Simulation summary

Cl-adsorbed Ag(111) (θ = 3.5 Cl/nm², initially adsorbate-free surface) (0.86 nm² cell) was studied in r2SCAN+rVV10 (remark: from a provisional projection), where its mean ICOHP of the intact back bonds to Ag before the modification (surface Ag bonded to 1 Cl of the added atoms) equals -0.62 eV and its mean ICOHP of the intact back bonds to Ag after the modification (surface Ag bonded to 1 Cl of the added atoms) equals -0.59 eV.